DFT results

With DFT-PBEsol, we obtain for a substitutional Hf impurity at the Ta site (Hf_Ta) in hexagonal TaCu2 in P6/mmm, hexagonal (1-in-12 replacement) an average DOS within approximately ±0.4 eV of the Fermi level of 0.311 states/eV per atom.